First-principles data

When CuBe2AlO4 (space group P-3m1) is calculated with r2SCAN+U, the bulk modulus B0 is 204 GPa.